Calculated properties

r²SCAN+U gives pyroxene-type iron metagermanate a m_net per magnetic atom (spins free to rotate) of 0.00 μB.

r²SCAN+U gives orthorhombic RbLi₂FeO₃ (Cmcm) a m_net per magnetic atom (spins free to rotate) of 0.00 μB.